{"formula": "AlMn", "sg": "Pmma", "xc": "r2SCAN", "shear modulus [GPa]": 65.7, "Young's modulus [GPa]": 158, "Poisson ratio": 0.20, "density [g/cm³]": 4.84, "hydrostatic bulk modulus [GPa]": 88.2, "universal anisotropy index": 1.1, "measured": "AlMn (τ (L1_0), P4/mmm): density = 5.2 g/cm³"}
{"formula": "LiMg2Tl", "sg": "Fm-3m", "xc": "r2SCAN", "shear modulus [GPa]": 20.7, "Young's modulus [GPa]": 52.9, "Poisson ratio": 0.28, "density [g/cm³]": 5.24, "hydrostatic bulk modulus [GPa]": 39.3, "universal anisotropy index": 2.7}
{"formula": "skutterudite BaGe12Pt4", "xc": "r2SCAN", "shear modulus [GPa]": 18.1, "Young's modulus [GPa]": 51.4, "Poisson ratio": 0.42, "density [g/cm³]": 8.97, "hydrostatic bulk modulus [GPa]": 109, "universal anisotropy index": 2.5}
{"formula": "Si2Te", "sg": "Cmcm", "xc": "r2SCAN+rVV10", "shear modulus [GPa]": 21.5, "Young's modulus [GPa]": 54.3, "Poisson ratio": 0.26, "density [g/cm³]": 3.93, "hydrostatic bulk modulus [GPa]": 32.8, "universal anisotropy index": 4.3}
{"formula": "Bi3La7N2", "sg": "I4/mmm", "xc": "r2SCAN+rVV10", "shear modulus [GPa]": 31.6, "Young's modulus [GPa]": 81.4, "Poisson ratio": 0.29, "density [g/cm³]": 7.88, "hydrostatic bulk modulus [GPa]": 64.1, "universal anisotropy index": 0.32}
{"formula": "IrPt2Sc", "sg": "P4/mmm", "xc": "r2SCAN", "shear modulus [GPa]": 127, "Young's modulus [GPa]": 323, "Poisson ratio": 0.27, "density [g/cm³]": 16.9, "hydrostatic bulk modulus [GPa]": 236, "universal anisotropy index": 0.31}
{"formula": "AuNa3O2", "sg": "P42/mnm", "xc": "r2SCAN", "shear modulus [GPa]": 17.1, "Young's modulus [GPa]": 45.6, "Poisson ratio": 0.33, "density [g/cm³]": 4.65, "hydrostatic bulk modulus [GPa]": 44.3, "universal anisotropy index": 2.5}
{"formula": "Au2MgSn", "sg": "Cmcm", "xc": "r2SCAN", "shear modulus [GPa]": 18.1, "Young's modulus [GPa]": 50.8, "Poisson ratio": 0.40, "density [g/cm³]": 11.3, "hydrostatic bulk modulus [GPa]": 86.2, "universal anisotropy index": 1.7}
{"formula": "Au3Ca4Sn", "sg": "Pmm2", "xc": "r2SCAN", "shear modulus [GPa]": 20.9, "Young's modulus [GPa]": 54.8, "Poisson ratio": 0.31, "density [g/cm³]": 6.88, "hydrostatic bulk modulus [GPa]": 47.7, "universal anisotropy index": 0.72}
{"formula": "GaPd2", "sg": "Pnma", "xc": "r2SCAN", "shear modulus [GPa]": 47.9, "Young's modulus [GPa]": 131, "Poisson ratio": 0.37, "density [g/cm³]": 10.7, "hydrostatic bulk modulus [GPa]": 163, "universal anisotropy index": 0.47}
{"formula": "Ga4LaNaS8", "sg": "Fddd", "xc": "r2SCAN", "shear modulus [GPa]": 24.9, "Young's modulus [GPa]": 61.8, "Poisson ratio": 0.24, "density [g/cm³]": 3.63, "hydrostatic bulk modulus [GPa]": 39.0, "universal anisotropy index": 0.52}
{"formula": "Ag2Cr2GeS6", "sg": "C2/m", "xc": "r2SCAN", "shear modulus [GPa]": 16.8, "Young's modulus [GPa]": 44.4, "Poisson ratio": 0.32, "density [g/cm³]": 4.26, "hydrostatic bulk modulus [GPa]": 21.8, "universal anisotropy index": 71}